DFT results

bare Mo(110) versus amorphous SiO2 with 4.1 OH per nm², initial uptake of tricarbonyl(trimethylenemethane)ruthenium after the inhibitor ethanol (100 Pa; a full layer wherever it stays), precursor at 10 Pa by transition-state theory on rev-vdW-DF2//r2SCAN+rVV10 (no better than guessing on published processes) (remark: this method missed its lab check on sticking probabilities; first steps on ideal surfaces, not a film's selectivity; one patch of a glass that a learned potential made; the limits are for a further step that takes 1 s or no time; the reference surface relaxed to a lower form; the slab has a lower form; this approach missed its lab check on selectivity; uptake on Mo(110) is rough) => lower bound on log10(r_uptake on Mo(110) / r_uptake on SiO2) at 250 °C -1.3, lower bound on log10(r_uptake on Mo(110) / r_uptake on SiO2) at 350 °C -1.3, upper bound on log10 of the uptake-rate ratio, Mo(110) to SiO2, at 250 °C 1.1, upper bound on log10 of the uptake-rate ratio, Mo(110) to SiO2, at 350 °C 2.8